First-principles data

amorphous In-Ga oxide (In:Ga = 1:1), In atom (neighbours O at 2.18, 2.19, 2.22, 2.23 and 2.37 Å; H at 1.76 Å; nearest metal Ga at 3.11 Å; 1.76 Å from the defect) at interstitial H (charge -1; as H on metal; nearest metals In at 1.8 Å, Ga at 2.9 Å, Ga at 3.0 Å, Ga at 3.2 Å and Ga at 3.3 Å) by HSE06 on r2SCAN geometries (remark: such values missed their lab check, which had only other elements; a learned potential made the glass; usually not the lowest form at this charge) -> ¹¹⁵In nuclear quadrupole coupling constant (C_Q) -350 MHz, asymmetry parameter of the nuclear quadrupole interaction 0.45
amorphous In-Ga-Zn oxide (In:Ga:Zn = 5:1:3), In atom (with a share of the trapped electrons; neighbours O at 2.16, 2.18, 2.23 and 2.28 Å; nearest metal Ga at 2.86 Å; 2.08 Å from the defect) at an O vacancy holding one H (charge -1; as H on metal; the missing O was bonded to 2 In, 1 Ga and 1 Zn; nearest metals Ga at 1.8 Å, In at 2.1 Å, In at 2.2 Å, Zn at 2.2 Å and In at 3.5 Å) by r2SCAN (remark: such values missed their lab check, which had only other elements; a learned potential made the glass; it may ionize in a larger cell; metals trap two of the electrons, and in HSE06 such forms are almost never as stable as charge +1; the sign means little, as η is near 1) -> ¹¹⁵In nuclear quadrupole coupling constant (C_Q) -247 MHz, asymmetry parameter of the nuclear quadrupole interaction 1
a-InZnO (In:Zn = 2:1), In atom (bonded to 5 O; 3.66 Å from the defect) at an O vacancy (charge +2; the missing O was bonded to 3 In; nearest metals In at 2.0 Å, In at 2.5 Å, In at 3.4 Å, In at 3.5 Å and In at 3.7 Å) by LAK on r2SCAN geometries (remark: such values missed their lab check, which had only other elements; a learned potential made the glass) -> ¹¹⁵In nuclear quadrupole coupling constant (C_Q) -220 MHz
a-InGaZnO (In:Ga:Zn = 3:2:1), In atom (bonded to 6 O; 3.95 Å from the defect) at an O vacancy holding one H (charge +1; as H on metal; the missing O was bonded to 1 In, 1 Ga and 1 Zn; nearest metals Ga at 1.8 Å, Zn at 1.9 Å, In at 2.3 Å, Ga at 3.2 Å and Ga at 3.5 Å) by LAK on r2SCAN geometries (remark: such values missed their lab check, which had only other elements; a learned potential made the glass) -> ¹¹⁵In nuclear quadrupole coupling constant (C_Q) -159 MHz
amorphous In-Ga-Zn oxide (In:Ga:Zn = 3:1:1), In atom (bonded to 5 O; 2.61 Å from the defect) at an O vacancy holding two H (charge +2; as one H on metal and a hydroxyl; the missing O was bonded to 3 In and 1 Zn; nearest metals In at 2.1 Å, In at 2.2 Å, Zn at 2.7 Å, In at 2.7 Å and Zn at 2.9 Å) by HSE06 on r2SCAN geometries (remark: such values missed their lab check, which had only other elements; a learned potential made the glass) -> ¹¹⁵In nuclear quadrupole coupling constant (C_Q) -272 MHz
a-InGaZnO (In:Ga:Zn = 5:1:6), In atom (bonded to 5 O; 3.93 Å from the defect) at an O vacancy (charge +2; the missing O was bonded to 1 In, 1 Ga and 2 Zn; nearest metals Zn at 1.9 Å, Zn at 2.2 Å, Ga at 2.4 Å, In at 2.6 Å and Zn at 3.1 Å) by LAK on r2SCAN geometries (remark: such values missed their lab check, which had only other elements; a learned potential made the glass) -> ¹¹⁵In nuclear quadrupole coupling constant (C_Q) -281 MHz
a-InGaO (In:Ga = 1:5), In atom (bonded to 5 O; to 6 O without the defect; 2.55 Å from the defect) at an O vacancy holding two H (charge +2; as one H on metal and a hydroxyl; the missing O was bonded to 1 In and 2 Ga; nearest metals Ga at 1.8 Å, Ga at 1.9 Å, In at 2.5 Å, Ga at 3.2 Å and Ga at 3.6 Å) by LAK on r2SCAN geometries (remark: such values missed their lab check, which had only other elements; a learned potential made the glass; the sign means little, as η is near 1) -> ¹¹⁵In nuclear quadrupole coupling constant (C_Q) 307 MHz
a-InZnO (In:Zn = 1:1), In atom (bonded to 5 O and 1 H; to 6 O without the defect; 2.13 Å from the defect) at an O vacancy holding one H (charge +1; as H on metal; the missing O was bonded to 2 In and 2 Zn; nearest metals Zn at 1.9 Å, In at 2.1 Å, In at 2.2 Å, Zn at 2.3 Å and Zn at 3.0 Å) by r2SCAN (remark: such values missed their lab check, which had only other elements; a learned potential made the glass; the sign means little, as η is near 1) -> ¹¹⁵In nuclear quadrupole coupling constant (C_Q) 145 MHz, asymmetry parameter of the nuclear quadrupole interaction 0.90
a-InZnO (In:Zn = 5:1), In atom (bonded to 6 O and 1 H; to 6 O without the defect; 2.06 Å from the defect) at an O vacancy holding one H (charge +1; as H on metal; the missing O was bonded to 3 In and 1 Zn; nearest metals In at 1.8 Å, In at 2.0 Å, Zn at 2.2 Å, In at 2.4 Å and In at 3.4 Å) by r2SCAN (remark: such values missed their lab check, which had only other elements; a learned potential made the glass; includes a lasting rearrangement of the glass; the sign means little, as η is near 1) -> ¹¹⁵In nuclear quadrupole coupling constant (C_Q) -225 MHz, asymmetry parameter of the nuclear quadrupole interaction 0.96
a-InGaZnO (In:Ga:Zn = 4:1:1), In atom (bonded to 7 O; to 6 O without the defect; 3.94 Å from the defect) at interstitial H (charge -1; as H on metal; nearest metals Zn at 1.7 Å, In at 1.9 Å, In at 3.1 Å, Zn at 3.2 Å and In at 3.2 Å) by LAK on r2SCAN geometries (remark: such values missed their lab check, which had only other elements; a learned potential made the glass; usually not the lowest form at this charge) -> ¹¹⁵In nuclear quadrupole coupling constant (C_Q) 85 MHz
amorphous In2O3, In atom (bonded to 6 O; 3.95 Å from the defect) at an O vacancy with one H 3.3 Å away (charge -1; as H on metal; the missing O was bonded to 3 In; the metals nearest to the vacant site are In at 1.4 Å, In at 1.9 Å, In at 2.3 Å, In at 3.1 Å and In at 3.8 Å) by LAK on r2SCAN geometries (remark: such values missed their lab check, which had only other elements; a learned potential made the glass; metals trap two of the electrons, and in HSE06 such forms are almost never as stable as charge +1) -> ¹¹⁵In nuclear quadrupole coupling constant (C_Q) 22 MHz
a-InGaZnO (In:Ga:Zn = 10:1:1), In atom (bonded to 5 O; 3.86 Å from the defect) at an O vacancy (charge 0; the missing O was bonded to 4 In; nearest metals In at 1.4 Å, In at 2.1 Å, In at 2.2 Å, In at 2.5 Å and In at 3.8 Å) by LAK on r2SCAN geometries (remark: such values missed their lab check, which had only other elements; a learned potential made the glass; it may ionize in a larger cell; the sign means little, as η is near 1) -> ¹¹⁵In nuclear quadrupole coupling constant (C_Q) 248 MHz
a-InGaO (In:Ga = 3:1), In atom (bonded to 7 O; to 6 O without the defect; 3.99 Å from the defect) at interstitial H (charge -1; as H on metal; nearest metals In at 1.8 Å, In at 1.9 Å, In at 2.9 Å, In at 3.2 Å and In at 3.3 Å) by HSE06 on r2SCAN geometries (remark: such values missed their lab check, which had only other elements; a learned potential made the glass; usually not the lowest form at this charge) -> ¹¹⁵In nuclear quadrupole coupling constant (C_Q) -182 MHz
a-InGaO (In:Ga = 2:1), In atom (neighbours O at 2.04, 2.11, 2.16, 2.16, 2.25 and 2.36 Å; nearest metal In at 3.29 Å; 2.29 Å from the defect) at interstitial H (charge +1; as a hydroxyl; nearest metals In at 2.3 Å, In at 2.5 Å, In at 2.8 Å, In at 2.8 Å and In at 2.8 Å) by LAK on r2SCAN geometries (remark: such values missed their lab check, which had only other elements; a learned potential made the glass; the sign means little, as η is near 1) -> ¹¹⁵In nuclear quadrupole coupling constant (C_Q) 292 MHz, asymmetry parameter of the nuclear quadrupole interaction 0.90
a-InZnO (In:Zn = 1:2), In atom (bonded to 6 O; 3.88 Å from the defect) at an O vacancy holding one H (charge -1; as H on metal; the missing O was bonded to 3 In and 2 Zn; nearest metals In at 1.8 Å, Zn at 2.1 Å, In at 2.3 Å, In at 2.8 Å and Zn at 2.9 Å) by r2SCAN (remark: such values missed their lab check, which had only other elements; a learned potential made the glass; it may ionize in a larger cell; metals trap two of the electrons, and in HSE06 such forms are almost never as stable as charge +1) -> ¹¹⁵In nuclear quadrupole coupling constant (C_Q) -175 MHz, asymmetry parameter of the nuclear quadrupole interaction 0.44
amorphous In-Ga-Zn oxide (In:Ga:Zn = 1:1:4), In atom (bonded to 5 O at 2.08 to 2.27 Å), defect-free, quenched sample 6 by HSE06 on r2SCAN geometries (remark: such values missed their lab check, which had only other elements; a learned potential made the glass) -> ¹¹⁵In nuclear quadrupole coupling constant (C_Q) -184 MHz
a-InGaO (In:Ga = 1:2), In atom (bonded to 5 O; to 6 O without the defect; 2.44 Å from the defect) at an O vacancy (charge 0; the missing O was bonded to 3 In and 1 Ga; nearest metals In at 1.7 Å, Ga at 2.1 Å, In at 2.3 Å, In at 2.4 Å and Ga at 3.0 Å) by LAK on r2SCAN geometries (remark: such values missed their lab check, which had only other elements; a learned potential made the glass) -> ¹¹⁵In nuclear quadrupole coupling constant (C_Q) -240 MHz
a-InGaZnO (In:Ga:Zn = 1:1:2), In atom (with a share of the trapped electrons; neighbours O at 2.11 and 2.16 Å; nearest metal Ga at 3.18 Å; 2.97 Å from the defect) at interstitial H (charge -1; as a hydroxyl; nearest metals Ga at 2.3 Å, Zn at 2.4 Å, In at 3.0 Å, Ga at 3.1 Å and In at 3.1 Å) by r2SCAN (remark: such values missed their lab check, which had only other elements; a learned potential made the glass; it may ionize in a larger cell; metals trap two of the electrons, and in HSE06 such forms are almost never as stable as charge +1; the sign means little, as η is near 1) -> ¹¹⁵In nuclear quadrupole coupling constant (C_Q) 424 MHz, asymmetry parameter of the nuclear quadrupole interaction 0.92
a-InGaZnO₄ obtained at a quenching rate of 270 K ps⁻¹, In atom (bonded to 6 O; 3.73 Å from the defect) at an O vacancy holding one H (charge -1; as H on metal; the missing O was bonded to 1 In, 1 Ga and 2 Zn; nearest metals Ga at 1.7 Å, Zn at 1.9 Å, In at 2.1 Å, Zn at 2.2 Å and Zn at 3.4 Å) by LAK on r2SCAN geometries (remark: such values missed their lab check, which had only other elements; a learned potential made the glass; metals trap two of the electrons, and in HSE06 such forms are almost never as stable as charge +1) -> ¹¹⁵In nuclear quadrupole coupling constant (C_Q) -120 MHz
amorphous In-Ga-Zn oxide (In:Ga:Zn = 2:1:2), In atom (bonded to 5 O; to 4 O without the defect; 3.70 Å from the defect) at an O vacancy (charge 0; the missing O was bonded to 2 In and 1 Zn; nearest metals In at 1.7 Å, In at 1.9 Å, Zn at 2.0 Å, Zn at 2.9 Å and Ga at 3.6 Å) by HSE06 on r2SCAN geometries (remark: such values missed their lab check, which had only other elements; a learned potential made the glass) -> ¹¹⁵In nuclear quadrupole coupling constant (C_Q) 243 MHz
a-InZnO (In:Zn = 1:3), In atom (bonded to 5 O; 3.68 Å from the defect) at an O vacancy holding one H (charge +1; as H on metal; the missing O was bonded to 1 In and 3 Zn; nearest metals Zn at 1.7 Å, Zn at 2.2 Å, In at 2.2 Å, Zn at 2.5 Å and Zn at 3.2 Å) by HSE06 on r2SCAN geometries (remark: such values missed their lab check, which had only other elements; a learned potential made the glass) -> ¹¹⁵In nuclear quadrupole coupling constant (C_Q) 284 MHz
a-InGaZnO (In:Ga:Zn = 2:1:1), In atom (bonded to 6 O; 3.90 Å from the defect) at an O vacancy holding two H (charge 0; as two H on metals; the missing O was bonded to 1 In, 2 Ga and 1 Zn; nearest metals Ga at 1.7 Å, Zn at 1.8 Å, In at 2.2 Å, Ga at 3.1 Å and In at 3.7 Å) by LAK on r2SCAN geometries (remark: such values missed their lab check, which had only other elements; a learned potential made the glass) -> ¹¹⁵In nuclear quadrupole coupling constant (C_Q) -107 MHz
amorphous In-Ga-Zn oxide (In:Ga:Zn = 1:2:1), In atom (bonded to 5 O at 2.05 to 2.28 Å), defect-free, quenched sample 7 by r2SCAN (remark: such values missed their lab check, which had only other elements; a learned potential made the glass) -> ¹¹⁵In nuclear quadrupole coupling constant (C_Q) -84 MHz, asymmetry parameter of the nuclear quadrupole interaction 0.30